Computed values

Crystal; Symmetry; Functional; Computed band-gap energy [eV]
CdCrSn; P4/nmm; r²SCAN+rVV10; 0.0